First-principles data

anisotropic Eliashberg theory in r2SCAN run on ReTc2C (P-6m2, #187) finished: r2SCAN superconducting critical temperature from the anisotropic Eliashberg equations = 1.0 K
anisotropic Eliashberg theory in r2SCAN run on Pd2AgAu (I4/mmm, #139) finished: r2SCAN superconducting critical temperature from the anisotropic Eliashberg equations = 0.0 K